DFT results

At the r²SCAN+rVV10 level, a surface Ru atom (bonded to 9 Ru, and to I of the adsorbate; level with the adsorbate-free surface's top heavy atom; one of 3 alike) beside reacted EtI (split into C2H5 (on Ru) and I (on Ru)) on clean Ru(0001) (surface coverage 0.99 nm⁻²) (remark: other products may be lower) shows a shortest bond length Ru-Ru of 2.58 Å, a longest bond length Ru-Ru of 2.74 Å and a bond length Ru-I (to the adsorbate) of 2.71 Å.